DFT results

Crystal  Space group  Case  Method  Ionization potential [eV]
Li$_2$S$_3$Te  P2$_1$/c  (001) facet, 11.5 Å film  DFT (LDA)  5.51
NiYb  Pnma  (010) facet, 5.8 Å film  HISS+SOC  3.20
PbSnTe$_2$  R$\bar{3}$m  (11$\bar{2}$0) facet, 11.2 Å film  DFT-r2SCAN  4.46
HgSSn  P3m1  (11$\bar{2}$0) facet, 3.9 Å film  DFT-HSE06  5.44